Computed values

formula	space group	system	method	E_vac − E_VBM [eV]
LaTaO4	Cmc21	(010) surface, 7.3 Å film	DFT (PBE)	6.25